Calculated properties

## SrGa2As2O (R3m)
r2SCANh results
E<sub>f</sub>: -1.35 eV/atom

## W2ReTc (Fm-3m)
DFT-PBEsol results
magnetization M: 0.00 μB/atom

## hexagonal In<sub>2</sub>Au<sub>3</sub>Tb (P6<sub>3</sub>/mmc)
DFT-r2SCAN results
theoretical density: 12.84 g/cm3
energy relative to competing phases: 44 meV/atom
Fermi-level density of states: 0.25 per eV per atom

## orthorhombic SnZrO<sub>4</sub> (Pmn2<sub>1</sub>), temperature: 300, grain: 20
Boltzmann equation in PET-MAD, on a structure that the potential relaxed and DFT didn't results
κ<sub>l</sub>,avg (grain size 20 nm, 300 K, MLIP-BTE): 7.48 W/mK

## calcium metaborate(I)
DFT-r2SCAN results
G: 41 GPa
E-modulus: 106 GPa

## hexagonal Ag<sub>2</sub>Zr (P6/mmm)
G₀W₀@r2SCAN results
inelastic lifetime τ of 2 eV electrons in the G0W0 approximation: 5.9 fs
electron IMFP at 2 eV (G0W0): 2.3 nm
electron IMFP at 5 eV (G0W0): 0.7 nm
G0W0 hole lifetime at 2 eV: 4.4 fs
hole λ<sub>inel</sub> (2 eV, G₀W₀): 3.2 nm

## cubic Zn<sub>13</sub>La (Fm-3c)
DFT-r2SCAN results
magnetization M: 0.00 μB/atom

## cubic Al<sub>4</sub>Ir<sub>3</sub>Os (Im-3m)
DFT-r2SCAN results
theoretical density: 13.57 g/cm3
energy relative to competing phases: -12 meV/atom
cohesive energy of the solid: 6.43 eV/atom
Fermi-level density of states: 0.14 per eV per atom

## monoclinic BaCaSiO<sub>3</sub>CN<sub>2</sub> (Cc)
PBE0 results
volume: 16.0 Å³/atom

## monoclinic aluminium orthovanadate (AlVO<sub>4</sub>) (C2/m)
r2SCAN+U results
optical permittivity ε<sub>opt</sub>: 4.71
wavenumber of the lowest optical phonon at the Γ point: 137 1/cm
maximum zone-center phonon frequency with LO-TO splitting: 1077 1/cm
lowest IR-active phonon frequency: 208 1/cm
birefringence in the static limit: 2.36

## triclinic Hg<sub>3</sub>S<sub>2</sub>O<sub>7</sub> (P1)
r2SCAN+D4 results
magnetization M: 0.00 μB/atom

## monoclinic NiCs<sub>3</sub>O<sub>3</sub> (P2<sub>1</sub>/c), temperature: 300
Boltzmann equation in r2SCAN+U results
mean phonon Γ/ω at 300 K (r2SCAN+U BTE): 6.40 %
off-diagonal share of the phonon thermal conductivity at 300 K in an r2SCAN+U BTE calculation: 43.00 %

## triclinic V<sub>11</sub>Ti<sub>2</sub>Ga<sub>11</sub>O<sub>48</sub> (P1)
Meep, on r2SCAN with the gap of HSE06 results
ER of the wire-grid polarizer (WGP) at 193 nm: 47.0 dB

## tetragonal HfAl<sub>5</sub>Tl<sub>4</sub>CsGe<sub>4</sub>O<sub>20</sub> (P-4)
DFT-HSE06 results
volume: 19.3 Å³/atom

## Ti3O2N2 (Cmmm)
a learned potential, on a structure that the potential relaxed and DFT didn't results
MLIP-relaxed volume (no DFT relaxation): 10.24 Å³/atom
E<sub>f</sub> (MLIP energy and geometry, not DFT-relaxed): -2.306 eV/atom
ML-potential decomposition energy (negative if stable, structure relaxed by the potential and not by DFT): 119 meV/atom

## ScZrNb13 (I4mm)
a learned potential, on a structure that the potential relaxed and DFT didn't results
MLIP-relaxed volume (no DFT relaxation): 18.59 Å³/atom
E<sub>f</sub> (MLIP energy and geometry, not DFT-relaxed): 0.034 eV/atom
ML-potential decomposition energy (negative if stable, structure relaxed by the potential and not by DFT): 37 meV/atom

## trigonal Mg<sub>3</sub>AsP (P3m1), temperature: 900, bands: hse06, carriers: electrons, doping: 19
strained cells' stresses (r2SCAN+rVV10) results
longitudinal elastic modulus (AMSET input): 101 GPa

## cubic trithorium tetranitride (Th<sub>3</sub>N<sub>4</sub>) (I-43d)
r2SCAN+rVV10 results
magnetization M: 0.00 μB/atom

## Ge3Te2Se (P-3m1)
r2SCAN+rVV10 results
calculated E<sub>g</sub>^dir: 0.15 eV

## cubic Bi<sub>28</sub>Sn<sub>11</sub>Sr<sub>28</sub>K<sub>4</sub> (P23)
r2SCAN+rVV10 results
volume: 38.5 Å³/atom

## hexagonal Au<sub>3</sub>AgSi<sub>4</sub>P<sub>4</sub> (P6<sub>3</sub>mc)
DFT-r2SCAN results
theoretical density: 6.34 g/cm3
energy relative to competing phases: 13 meV/atom
cohesive energy of the solid: 3.98 eV/atom

## Mg2BeTeSe2 (P3m1)
r2SCAN+rVV10 results
volume: 24.9 Å³/atom

## cubic RuCoFe<sub>2</sub> (Fm-3m)
DFT-r2SCAN results
E<sub>f</sub>: -0.07 eV/atom

## orthorhombic Sn<sub>3</sub>SeS<sub>2</sub> (Pnma)
DFT-HSE06 results
calculated E<sub>g</sub>^dir: 1.20 eV

## tetragonal MoZnO<sub>2</sub> (P4<sub>2</sub>/mmc), temperature: 300
Boltzmann equation in PET-OMat, on a structure that the potential relaxed and DFT didn't results
mean lattice thermal conductivity κ<sub>L</sub> at 300 K (BTE, machine learning potential): 24.50 W/mK
largest principal value of the lattice thermal conductivity tensor at 300 K (machine learning interatomic potential, phonon BTE): 27.48 W/mK
lattice thermal conductivity along the least conductive direction at 300 K (BTE, machine-learned potential): 18.55 W/mK
MLIP-based Boltzmann-transport lattice thermal conductivity anisotropy (highest/lowest direction) at 300 K: 1.48
MLIP-BTE average κ<sub>lat</sub> at 300 K with no isotope scattering: 27.59 W/mK
mean relative phonon linewidth at 300 K (BTE, machine-learning potential): 0.63 %

## tetragonal Nb<sub>4</sub>SiBi<sub>2</sub> (I4/mcm)
r2SCAN+rVV10 results
theoretical density: 9.80 g/cm3
energy relative to competing phases: -14 meV/atom
cohesive energy of the solid: 5.59 eV/atom
Fermi-level density of states: 0.59 per eV per atom

## hexagonal lithium niobite (LiNbO<sub>2</sub>) (P6<sub>3</sub>/mmc), temperature: 300
DFT-r2SCAN results
phonon thermal conductivity κ<sub>ph</sub> in the direction where it is highest, from the Boltzmann equation with r2SCAN at 300 K: 27.20 W/mK
isotopically pure average lattice thermal conductivity at 300 K (r2SCAN, BTE): 20.15 W/mK
four-phonon (4ph) share of scattering among the phonons responsible for heat transport at 300 K from the Peierls–Boltzmann equation in r2SCAN: 17.0 %
phonon mean free path at which the normalized cumulative κ<sub>L</sub> reaches 0.5 (BTE with r2SCAN, T = 300 K): 22.2 nm
κ<sub>L</sub> along a at 300 K (BTE, r2SCAN): 27.20 W/mK
r2SCAN lattice thermal conductivity κ<sub>L</sub> in the b direction at 300 K from the phonon Boltzmann equation: 27.20 W/mK

## Na2PdSn (F-43m)
r2SCAN+rVV10, from the optical spectrum results
plasma frequency ω<sub>p</sub> of the free electrons: 5.99 eV

## gamma-samarium metaborate
DFT-HSE06 results
remark: 4f levels left out
calculated VBM–CBM gap: 7.23 eV

## Sc14Ni3Ga3 (P42/nmc)
r2SCAN, from the Fermi surface results
average plasma frequency ω<sub>p</sub>: 1.16 eV

## LiGaP2S6 (R3)
DFT-r2SCAN results
theoretical density: 2.64 g/cm3
energy relative to competing phases: 5 meV/atom
cohesive energy of the solid: 3.52 eV/atom

## cubic Nb<sub>4</sub>C<sub>3</sub>N (Pm-3m)
DFT-r2SCAN results
theoretical density: 7.87 g/cm3
energy relative to competing phases: 54 meV/atom
cohesive energy of the solid: 7.43 eV/atom
Fermi-level density of states: 0.38 per eV per atom